Calculated properties

bare CoSi2(111), ending in a Si-Co-Si trilayer, surface Co atom (bonded to H and 7 Si, and to Al of the adsorbate; 0.4 Å below the adsorbate-free surface's top heavy atom) beside reacted AlHMe2 (split into CH3Al (on Co and Si), H (on Co and Si) and CH3 (on Si)), coverage 0.91 per nm²
functional: r2SCAN+rVV10
remark: other products may be lower
d(Co–H): 1.59 Å
shortest Co–Si bond length: 2.27 Å
maximum Co–Si bond length: 2.48 Å
substrate–adsorbate bond distance d(Co–Al): 2.70 Å